r²SCAN run on La3Ti2N6 in I4/mmm finished: density of states at the Fermi level = 0.24 per eV per atom
r²SCAN run on Hf4CN2 in C2/m finished: density of states at the Fermi level = 0.25 per eV per atom
r²SCAN run on La2Rh3PdGe4 in P-4m2 finished: density of states at the Fermi level = 0.67 per eV per atom
r²SCAN run on VFe2Ni9 in P4/mmm finished: density of states at the Fermi level = 0.51 per eV per atom
r²SCAN run on Y4PdGa in C2/c finished: density of states at the Fermi level = 0.93 per eV per atom
r²SCAN run on Au3Zn2Sn2 in C2/m finished: density of states at the Fermi level = 0.32 per eV per atom
r²SCAN run on TiCoRhZn in F-43m finished: density of states at the Fermi level = 0.22 per eV per atom
r²SCAN run on ZrRuIrSn in I-4m2 finished: density of states at the Fermi level = 0.25 per eV per atom
r²SCAN run on Ti2CSe in P6_3/mmc finished: density of states at the Fermi level = 0.28 per eV per atom
r²SCAN run on L12 Pd3Pt finished: density of states at the Fermi level = 1.35 per eV per atom
r²SCAN run on Sr2Cu3InSn4 in P-4m2 finished: density of states at the Fermi level = 0.30 per eV per atom
r²SCAN run on Mg2Pt3Zn2 in C2/m finished: density of states at the Fermi level = 0.30 per eV per atom